r²SCAN run on ordered Sn0.5Ge0.5Pb6 [R3m, no. 160] (remark: doubtful: it includes the strain energy of another functional's geometry) finished: formation energy = 0.19 eV per atom
rVV10 run on GaB3N2P2 [Pmm2] finished: formation energy = -0.10 eV per atom
r²SCAN run on SbGa3N2AsP [Cm, no. 8] finished: formation energy = -0.02 eV per atom
LDA run on ZrSiS4 [Cmmm, no. 65] finished: formation energy = -1.08 eV per atom
PET-OMat-S (machine-learned potential) run on PtCoGeSi [P4mm] finished: formation energy = -0.30 eV per atom
LDA run on Sn2MgO3 [Cmme] finished: formation energy = -1.66 eV per atom
PBE run on Zr3Si3N8 [Pm, no. 6] finished: formation energy = -1.10 eV per atom
PBE run on BaPbZrHfO6 [I-4] (remark: doubtful: it includes the strain energy of another functional's geometry) finished: formation energy = -2.88 eV per atom
PBE run on GeHf2O6 [C2, no. 5] finished: formation energy = -2.73 eV per atom
SevenNet-0 (machine-learned potential) run on Nb2SrPbO6 [P4/mmm, no. 123] finished: formation energy = -2.39 eV per atom
MACE-MPA-0 (machine-learned potential) run on Bi2ZnSiO6 [R3, no. 146] finished: formation energy = -1.79 eV per atom
LDA run on HfAl2CaO6 [P4/mmm, no. 123] (remark: doubtful: it includes the strain energy of another functional's geometry) finished: formation energy = -3.29 eV per atom